DFT results

| Formula | System | Theory | Remark | Transition-state energy relative to the separately adsorbed reactants [eV] |
|---|---|---|---|---|
| the reaction Sc(Me-amd)3* + H* → Sc(Me-amd)2* + HMe-amd* on Al/Sc-terminated Al3Sc(111) precovered with 6.9 H per nm² | 2.03 nm² cell, HMe-amd: N,N'-dimethylacetamidine, Me-amd: N,N'-dimethylacetamidinate | rev-vdW-DF2 | this method missed its lab check on clean surfaces' barriers; the search may have missed a lower arrangement of the layer; the barrier may be too low, as DFT didn't follow the whole path; a lower path may have been missed; only an estimate, as no saddle converged | 1.27 |
| the reaction NH3* + F* → NH2* + HF* on Si/Ti-terminated Ti5Si3(0001) | - | optB88-vdW//rev-vdW-DF2 | the same calculation in rev-vdW-DF2 missed its lab check; the program warned about an electronic state | 2.16 |
| surface reaction CH₂CHCH(CH₂)O(ads) + O(ads) → CH₂CCH(CH₂)O(ads) + OH(ads) on Rh(100) | - | r²SCAN+rVV10//rev-vdW-DF2 | the same calculation in rev-vdW-DF2 missed its lab check | 1.38 |
| reaction Ir(cod)(Cp)* + O* → Ir(cod)* + cyclo[CH(O)CHCHCHCH]* on Ir(211) | cod: 1,5-cyclooctadiene | rev-vdW-DF2 | this method missed its lab check; an adsorbate's ring lies on the surface, and has nearly left its metal; the saddle is only one stage's, and another may be higher; the barrier may be far too high, as the path may not begin at the reactant's lowest pose; DFT didn't follow the whole path | 2.75 |